Calculated properties

With SevenNet-0 (machine-learned potential), we obtain for Cu3Ag2In [C2, monoclinic] (remark: doubtful: it relaxed to a cell whose proportions differ from the given one's by over 8%) a V/N of 15.7 Å³ per atom. With TASK, we obtain for Al4ZrGeS10 [Amm2, orthorhombic] (under biaxial strain of -1% in the (100) plane) (remark: doubtful) an electron band mass of 1.27 m_e.